Computed values

At the r²SCAN level, the Ru-O pair (Ru on Ni's site and O off-centre on a vacant Ni site) in cubic NiAl (Pm-3m, cubic) (CsCl-type lattice, 108-site supercell, 4.15 Å apart on sites 4.05 Å apart, with 1 host neighbour(s) in common, O next to 4 Al and 1 Ni) shows a relaxation volume change ΔV_rel on pairing of -0.1 Å3, a largest shift in position of any host atom of 0.28 Å, a q_Bader(Ru) of -3.02 e, a minimum Ru-Al distance of 2.50 Å, a distance of the ruthenium atom from its nominal lattice position of 0.04 Å and a q_Bader(O) of -1.72 e.

According to r²SCAN, the Al-S pair (Al on Mo's site and S on Mo's site) in cubic Mo (Im-3m, cubic) (cell with 108 lattice sites, actual separation 3.07 Å, nominal site separation 3.15 Å, 4 mutual host neighbours) has a relaxation volume change ΔV_rel on pairing of 0.0 Å3, a largest shift in position of any host atom of 0.06 Å, a q_Bader(Al) of 1.04 e, a minimum Al-Mo distance of 2.72 Å, a distance of the aluminum atom from its nominal lattice position of 0.08 Å and a q_Bader(S) of -1.05 e.

At the r²SCAN level, the Ti-B pair (Ti on Ru's site and interstitial B) in hexagonal Ru (P6₃/mmc, hexagonal) (separated by 2.12 Å, 2 host atoms adjacent to both, 5 Ru around B, 96-site supercell) shows a relaxation volume change ΔV_rel on pairing of -0.4 Å3, a largest shift in position of any host atom of 0.15 Å, a q_Bader(Ti) of 1.42 e, a minimum Ti-Ru distance of 2.52 Å, a distance of the titanium atom from its nominal lattice position of 0.19 Å and a q_Bader(B) of -0.20 e.